bare Mo(110) versus bare amorphous Al2O3, initial uptake of MoCl5 with no inhibitor, precursor at 10 Pa by transition-state theory on rev-vdW-DF2//r²SCAN+rVV10 (no better than guessing on published processes) (remark: this method missed its lab check on sticking probabilities; first steps on ideal surfaces, not a film's selectivity; one patch of a glass that a learned potential made; this approach missed its lab check on selectivity; uptake on Mo(110) may be too high; uptake on bare Al2O3 may be too high) => log10 of the uptake rate on Mo(110) over that on bare Al2O3 (250 °C) 0.0, log10 of the uptake rate on Mo(110) over that on bare Al2O3 (400 °C) 0.0